Computed values

We ran r2SCAN+rVV10 on wurtzite GaN with 41.7% La on the cation sublattice (stress-free, one quasi-random Ga28La20N48 cell, single domain) (remark: this method missed its lab check) and found that its d33,f with in-plane substrate clamping, along c is 7.02 pm/V.

We ran LDA on wurtzite-type AlN containing Zr at 6.25% of cation sites and charge-balancing cation vacancies at 2.08% of cation sites ((0001) film at +3% biaxial strain, one quasi-random Al44Zr3N48 cell, single domain) (remark: the same calculation in r2SCAN+rVV10 missed its lab check) and found that its d33,f along the film normal is 14.27 pm/V.

When wurtzite ZnO ((0001) film at +3% biaxial strain, single domain) is calculated with r²SCAN (remark: not checked against measurements; may be wrong, to judge by measurements), the d33,f along the film normal is 11.07 pm/V.

We ran LDA on polar orthorhombic (Pca21) ZrO2 ((011) film at +3% biaxial strain, single domain, axis 1 the long one and 3 along the polarization as counted from fluorite) (remark: not checked against measurements) and found that its d33,f along the film normal is -3.52 pm/V.

When polar orthorhombic (Pca21) ZrO2 with Ca on 9.38% of the cation sites and compensating vacancies on 4.69% of the O sites (stress-free, one quasi-random Zr29Ca3O61 cell, single domain, axis 1 the long one and 3 along the polarization as counted from fluorite) is calculated with r2SCAN+rVV10 (remark: not checked against measurements; the polar phase is strongly distorted; functionals disagree widely), the d33,f with in-plane substrate clamping, along c is -2.25 pm/V.

We ran r2SCAN+rVV10 on polar orthorhombic (Pca21) Hf0.5Zr0.5O2 with Sr on 3.12% of the cation sites and compensating vacancies on 1.56% of the O sites ((001) film at +1% biaxial strain, one quasi-random Zr16Hf15SrO63 cell, single domain, axis 1 the long one and 3 along the polarization as counted from fluorite) (remark: not checked against measurements) and found that its d33,f along the film normal is -4.97 pm/V.

We ran LDA on Lu-doped polar orthorhombic HfO2 (Pca2₁) with Lu on 6.25% of cation sites and charge-compensating vacancies on 1.56% of O sites ((001) film at 0% biaxial strain, one quasi-random Hf30Lu2O63 cell, single domain, axis 1 the long one and 3 along the polarization as counted from fluorite) (remark: not checked against measurements) and found that its d33,f along the film normal is -3.38 pm/V.

We ran LDA on wurtzite AlN with 4.17% B on the cation sublattice ((0001) film at +3% biaxial strain, one quasi-random Al46B2N48 cell, single domain) (remark: the same calculation in r2SCAN+rVV10 missed its lab check) and found that its d33,f along the film normal is 8.20 pm/V.